According to r2SCAN, Li4ScOsO6 (C2/m) has a calculated least direct gap of 1.34 eV.
According to HSE06, Sr2AlPaO6 (I4/m) has a calculated least direct gap of 5.39 eV.